Calculated properties

We ran MACE-MPA-0 (machine-learned potential) on RuCu (P3m1, No. 156) and found that its atomic volume is 13.1 Å³/atom.
We ran HSE06@PBE on Ga5AlP2As4 (R3, No. 146) and found that its calculated electronic band gap is 1.61 eV.